| Crystal | Symmetry | Case | Method | Remark | Result |
|---|---|---|---|---|---|
| Si-Cl scission by HF₂⁻ (aq., SiH(SiH₃)₂-Cl cluster for post-halogen-etch Si) | - | extra explicit waters: 3, etchant: 1 M, mechanism: associative | LC-ωPBE-D3(BJ)/SMD//B3LYP-D4 | this method missed its lab check; the change with temperature is unreliable; rough, as its top isn't a saddle | log10 k (Eyring, per bond, k in s⁻¹, 80 °C, 1 M etchant) 5.6 |
| nitrogen vacancy near the SiO₂/GaN(11̄00) interface | - | d = 3.4 Å from interface 2 into GaN, NN: 4 Ga | r2SCAN | one site in one model; a metastable level in HSE06; the same calculation in HSE06 missed its lab check | +3/+2 CTL relative to the GaN VBM 0.03 eV |
| Ru(0001), with a full layer of H in fcc hollows | - | band of the in-plane vibration of H bonded to three Ru (the lower in wavenumber of 2 such; 26 modes per cell), A_cell = 1.0 nm² | r²SCAN+rVV10 | such values missed their lab check in r2SCAN+rVV10 | position of the band's lowest-lying mode in the harmonic approximation 826 1/cm; upper end of the band's harmonic frequency range 908 1/cm |
| amorphous In-Ga-Zn oxide (In:Ga:Zn = 1:1:4) | - | Zn atom (bonded to 4 O; 2.73 Å from the defect) at interstitial H (charge -1; as a hydroxyl; nearest metals Zn at 2.2 Å, Zn at 2.3 Å, In at 2.5 Å, Zn at 2.7 Å and Zn at 2.9 Å) | r2SCAN | such values missed their lab check; a learned potential made the glass; metals trap two of the electrons, and in HSE06 such forms are almost never as stable as charge +1; includes a lasting rearrangement of the glass | ⁶⁷Zn C_Q 27.1 MHz; quadrupolar asymmetry 0.68 |
| amorphous SiO₂ with 4.1 OH/nm² | - | reaction [C2H3O2]* + TiCl4 → Cl* + [C2H3O2]TiCl3 at a full inhibitor layer of acetic acid (bound by AcOH + OH* → C2H3O2* + H2O; 3.4 per nm²), in-plane cell area 1.45 nm², pressure of the gas 10 Pa | transition-state theory on r²SCAN+rVV10 | not checked against measurements; an unconfirmed saddle; one patch of a glass that a learned potential made; the separated products may be too high; the slab has a lower form; with estimated vibrations | log10(r_net / s⁻¹) per site at 150 °C, competing reactions neglected -6.7; log10(r_net / s⁻¹) per site at 250 °C, competing reactions neglected -5.6; log10(r_net / s⁻¹) per site at 350 °C, competing reactions neglected -4.8 |
| W (tungsten) | Im3̄m | suspended (110)-oriented film, 0.67 nm in thickness,, slab of 3 atomic layers, ordered F adlayer (7 atoms/nm²) on the top surface, 300 K, transport along [11̄1̄] | r2SCAN | not checked against measurements | ballistic Landauer conductance per width 8.20 G₀/nm; ballistic conductance per unit cross-sectional area 0.944 ×10¹⁵ S/m²; Sharvin conductance per unit area relative to the bulk value 1.13; electrical conductivity normalized to the bulk value for the same constant relaxation time 0.692; ballistic conductance relative to the clean film along the same crystal direction 0.703 |
| Si (silicon) | - | Ru at an interstitial site, charge 0, spin 1, about Td symmetry, nucleus: Si with 4 Si at 2.35 to 2.36 Å, 4.52 Å from the atom with the most spin, mean of 12 alike | PBEsol on HSE06 geometries | - | N↑ − N↓ in the atom's Voronoi cell 0.016 electrons |
| clean (110) surface of RuAl | - | Cl atom (in Cl3Hf; bonded to Hf, and to Ru of the surface) of reacted HfCl4 (split into Cl3Hf (on Al and Ru) and Cl (on Al and Ru)), surface coverage 1.00 nm⁻² | r²SCAN on r²SCAN+rVV10 geometries | other products may be lower | ground-state Bader charge of Cl -0.59 e; final-state partial charge on Cl from Bader analysis, including the charge of the core hole -0.04 e; core-hole-induced increase in the adsorbate's Bader electron count (overestimates CT) 0.62 |
| AuCu3-type In₃Y | - | (110) surface orientation, [001] transport direction, no grain boundaries, purely diffuse surface scattering | r²SCAN + a Boltzmann size-effect model | not checked against measurements; its bulk resistivity comes from a calculation that missed its lab check | ρ(295 K) of a square wire, w = h = 5 nm 37.3 μΩ-cm; ρ(295 K) of a square wire, w = h = 10 nm 25.3 μΩ-cm; ρ(295 K) of a square wire, w = h = 20 nm 19.2 μΩ-cm |
| hydrogenated amorphous silicon, with 10% H (modelled as H12Si108) | - | one H2O molecule, at one cell's lowest site, centred 2.54 Å from the nearest atom of the undisturbed glass, closest contact H to H 1.83 Å, at rest | r²SCAN+rVV10 | a learned potential made the glass; for the intact gas, which may also react with the glass | guest harm. vib. freq. (highest, glass fixed) 3560 1/cm; 2nd highest harmonic frequency of the guest (host atoms fixed) 3460 1/cm; ω_harm of the guest (3rd highest mode, fixed host) 1570 1/cm; harmonic wavenumber ν̃ of the 4th highest guest mode in a rigid glass matrix 670 1/cm; harmonic wavenumber ν̃ of the 5th highest guest mode in a rigid glass matrix 460 1/cm; harmonic wavenumber ν̃ of the 6th highest guest mode in a rigid glass matrix 300 1/cm |
| bare C54-phase TiSi₂(001) | - | C atom (bonded to 3 H and Si, and to Ti of the surface; one of 2 alike) of intact adsorbed SiMe3(NHSiMe3), surface coverage 0.64 nm⁻² | r²SCAN ΔSCF on r²SCAN+rVV10 geometries | not checked against measurements; the thin slab distorts; the surface is metastable, as it has a lower form; a bond of the surface opens | core-level C 1s binding-energy shift (relative to C bonded to 3 H and Si in gaseous SiMe3(NHSiMe3), after adding the adsorbate-free surface's work function) -1.22 eV; initial-state part of the C 1s shift (relative to C bonded to 3 H and Si in gaseous SiMe3(NHSiMe3), after adding the adsorbate-free surface's work function) 1.08 eV; final-state (screening) part of the C 1s shift (relative to C bonded to 3 H and Si in gaseous SiMe3(NHSiMe3), after adding the adsorbate-free surface's work function) -2.30 eV |
| dissociation of Al(N(CH₃)₂)2(Me-amd)* into Al(N(CH₃)₂)2* and Me-amd* on Al/Ir-terminated IrAl(110) | - | Me-amd: N,N'-dimethylacetamidinate | rev-vdW-DF2 | - | TS Al···N distance (bond cleavage) 2.61 Å; TS imaginary mode frequency with a frozen slab (absolute value) 77 1/cm; q_Bader(ads) at the TS 0.14 e; ΔE_ZPE‡ for the forward reaction -0.03 eV |
| gas-phase NbF₅···Al(C₂H₅)₃ adduct formed prior to ligand exchange to Nb(C₂H₅)F₄ and Al(C₂H₅)₂F | - | spin singlet | PBE0-D3(BJ)//ωB97X-D3(BJ) | not checked against measurements | enthalpy change from the free reactants at 298 K -36.1 kJ/mol |
| a-InGaZnO (In:Ga:Zn = 2:1:1) | - | O atom (bonded to 2 In and 1 Ga; 2.93 Å from the defect) at an O vacancy (charge 0; the missing O was bonded to 1 In, 1 Ga and 1 Zn; nearest metals Ga at 1.5 Å, In at 1.9 Å, Zn at 2.5 Å, Ga at 3.4 Å and Zn at 3.5 Å) | r2SCAN | such values missed their lab check; a learned potential made the glass | nuclear quadrupole coupling constant C_Q of ¹⁷O 4.91 MHz; quadrupolar asymmetry 0.49 |
| (110) surface of molybdenum with a 2×1 superstructure of oxygen in threefold hollows at half-monolayer coverage | - | intact adsorbed MeSH, surface coverage 0.89 nm⁻² | r²SCAN on r²SCAN+rVV10 geometries | at best metastable, as a reacted form is lower | WF after adsorption 4.31 eV |
| gas-phase dissociative electron attachment e⁻ + ZrCl3(Me-amd) → ZrCl2(Me-amd) + Cl⁻ | - | Me-amd: N,N'-dimethylacetamidinato | B2GP-PLYP-D3(BJ)//ωB97X-D3(BJ) | not checked against measurements | thermodynamic threshold (T = 0 K) 1.32 eV |
| amorphous InGaZnO₄ with a low mass density of 5.24 g cm⁻³ | - | O atom (bonded to 3 Ga; 3.75 Å from the defect) at interstitial H (charge -1; as a hydroxyl; nearest metals Zn at 2.4 Å, In at 2.6 Å, In at 3.0 Å, Ga at 3.2 Å and Ga at 3.2 Å) | HSE06 on r²SCAN geometries | such values missed their lab check; a learned potential made the glass; metals trap two of the electrons, and in HSE06 such forms are almost never as stable as charge +1; includes a lasting rearrangement of the glass | nuclear quadrupole coupling constant C_Q of ¹⁷O 6.61 MHz |
| solid Ta(C5H15N2Si)2(C7H7)(NtBu) (C5H15N2Si has SMILES CN(C)[N-][Si](C)(C)C, C7H7 has SMILES [CH2-]c1ccccc1) | - | molecular solid, P21/c, 4 f.u. per primitive cell | rev-vdW-DF2 | this method missed its lab check on differences between like compounds; this functional's sublimation energies depend on the pseudopotentials | electronic energy change on sublimation (no vibrational terms) 148.1 kJ/mol; ΔH_sub(298 K) estimated as ΔE_static − 2RT 143.2 kJ/mol; cohesive energy of the crystal relative to unrelaxed molecules 154.3 kJ/mol; monomer relaxation energy E(optimized) − E(crystal geometry) -6.2 kJ/mol |
| monoclinic HfO2 | P21/c | interstitial Cu, charge 0, spin 1/2, about C1 symmetry, nucleus: Cu with 4 O at 1.95 to 2.37 Å and 4 Hf at 2.57 to 2.74 Å, part of the defect and with the most spin | PBEsol on HSE06 geometries | not checked against measurements; this charge is never the stable one | ⁶³Cu NQCC (eQV_zz/h) -32.7 MHz |
| V_O plus 2 N replacing 2 neighboring O, near the a-Al₂O₃/a-InGaZnO₄ heterointerface | - | 2.4 Å from interface 1 on the amorphous InGaZnO₄ side | HSE06 | one site in one model; the defect moves or rebonds away from this site | total spin magnetic moment (q = 0) 0.00 Bohr magnetons |
| AlPt | P2₁3 | suspended 0.61 nm diameter [110]-oriented nanowire, longitudinal transport at 300 K, one 14-atom Al₇Pt₇ unit per period | PBEsol on rescaled r²SCAN geometries | not checked against measurements; partly reconstructed from the ideal cut | ballistic conductance G with a rigid -0.2 eV shift of the Fermi level 2.70 G₀; ballistic conductance G with a rigid -0.1 eV shift of the Fermi level 2.13 G₀; ballistic conductance G with a rigid +0.1 eV shift of the Fermi level 1.70 G₀; ballistic conductance G with a rigid +0.2 eV shift of the Fermi level 3.47 G₀ |
| SiMe2(NMe2)2 adsorbed on bare Ti(0001) | - | coverage 0.84 per nm², reacted: split into SiC4H10N (on Ti), 2 × H (on Ti) and C2H6N (on Ti), 1 Si-N and 2 C-H bonds opened | r²SCAN+rVV10 | this method missed its lab check; the slab's magnetism is unchecked; the slab's magnetism is probably much exaggerated; other products may be lower | reactive adsorption energy from the gas (negative if exothermic) -4.12 eV |
| anatase TiO₂(101) fluorinated to 10.3 F per nm² | - | reaction TiCl2* + F* + SiCl4(g) → TiCl3* + SiFCl3(g) at a top Ti atom (originally bonded to 4 O and 2 F), A = 1.16 nm² per surface cell | rev-vdW-DF2//r²SCAN+rVV10 | not checked against measurements; a state may be metastable | energy of reaction for ligand uptake 0.86 eV |
| a single Rh adatom at an A step (with a square microfacet) of Cu(111) | - | - | transition-state theory on r²SCAN+rVV10 | this method missed its lab check on barriers; the adatom is metastable, as it's lower once it enters or rearranges the surface | k_edge per path for hopping along the step foot (T = 25 °C) 9500 s⁻¹; k_edge per path for hopping along the step foot (T = 100 °C) 500000 s⁻¹; k_edge per path for hopping along the step foot (T = 250 °C) 4.6e+07 s⁻¹; k_edge per path for hopping along the step foot (T = 400 °C) 5.6e+08 s⁻¹ |
| Hf₀.₅Zr₀.₅O₂ (polar orthorhombic, No. 29) doped with Ge and Ti on 6.25% and 6.25% of the cation sites respectively | - | cell and ions relaxed to zero stress, single Hf₁₄Zr₁₄Ge₂Ti₂O₆₄ SQS cell | PBEsol | - | mean static relative permittivity at constant strain 28.8; low-frequency dielectric constant along [100], the long axis, at constant strain 22.2; low-frequency dielectric constant along [010], clamped cell 32.5; static dielectric constant parallel to the polarization axis c at constant strain 31.6 |
| gaseous pentacarbonyliron (Fe(CO)5) | - | Fe atom (bonded to 5 C), isolated molecule | r²SCAN on r²SCAN+rVV10 geometries | - | ground-state Bader charge of Fe 0.73 e; final-state partial charge on Fe from Bader analysis, including the charge of the core hole 0.69 e |
| AlN(101̄0) fully covered with Al–NH₂ and N–H groups (one adsorbate per top-layer Al or N) | - | band of the N-C stretch of CH3 bonded to N (the 3rd highest in wavenumber of 3 such; 2 modes per cell) at the reacting site after the step N-H* + Hf(NEtMe)4 → N-Hf(NEtMe)3* + HNEtMe, A_cell = 0.9 nm² | r²SCAN+rVV10 | noisy force constants; the product may have lower forms | position of the band's lowest-lying mode in the harmonic approximation 986 1/cm; upper end of the band's harmonic frequency range 1002 1/cm |
| I atom transfer from adsorbed SiClI₂ to the Si-terminated TaSi₂(101̄2) surface, leaving SiClI* | - | - | harmonic transition-state theory on r²SCAN+rVV10//rev-vdW-DF2 | the same calculation in rev-vdW-DF2 missed its lab check on barriers | log₁₀ of the forward rate constant k_f (s⁻¹) at 200 °C 11.7; log₁₀ of the forward rate constant k_f (s⁻¹) at 300 °C 11.9; log₁₀ of the forward rate constant k_f (s⁻¹) at 400 °C 12.0 |
| surface-bound CH₂CN on silicon-terminated CoSi₂(111) | - | - | rev-vdW-DF2 | this method missed its lab check | reaction energy to form it from the gases CH₄, NH₃ and H₂ 3.04 eV |
| ZnO (zinc oxide) | - | Pd incorporated on the Zn sublattice, spin state with total moment 2 μB for defect charge +2 and 3 μB for defect charge +1 | HISS | a lower electronic state was found; one vibration describes it poorly; from an extrapolated curve; such values missed their lab check | Huang–Rhys factor S for relaxation in charge state +2 from the geometry of charge state +1 34 |
| diamond (carbon) | - | substitutional Fe impurity, spin state with total moment 0 μB for defect charge 0 and 1 μB for defect charge -1 | r2SCAN | such values missed their lab check | relaxation energy in charge state 0, from the equilibrium geometry of charge state -1 0.21 eV; Huang–Rhys factor S for relaxation in charge state 0 from the geometry of charge state -1 4.2; 1D effective phonon energy ħΩ, charge 0, 0/-1 CCD 51 meV; relaxation energy in charge state -1, from the equilibrium geometry of charge state 0 0.22 eV; Huang–Rhys factor S for relaxation in charge state -1 from the geometry of charge state 0 4.3; 1D effective phonon energy ħΩ, charge -1, 0/-1 CCD 51 meV |
| planar-constrained hexagonal h-AlN with 4.17% of the cations replaced by B | - | in-plane cell vectors of the wurtzite phase's (0001) plane scaled by +2% biaxial strain, one special quasi-random Al₄₆B₂N₄₈ cell | PBEsol | not checked against measurements | cell length a 3.153 Å; c lattice parameter 4.366 Å |